Calculated properties

formula, symmetry, theory, Im(ñ) of the film at 193 nm, Re(ñ) of the film at 193 nm, thickness needed to block 193 nm light to OD 3 [nm]
orthorhombic Ta3Ge, #63, "r²SCAN, with independent particles", 2.33, 1.85, 45